Calculations on ordered PbTe0.25S0.75 (Pm-3m) with PET-OMat-S (machine-learned potential) yield a formation energy of -0.45 eV per atom.
With revTPSS, we obtain for In5GaSb6 (Pm) (remark: doubtful: it includes the strain energy of another functional's geometry) a formation energy of -0.03 eV per atom.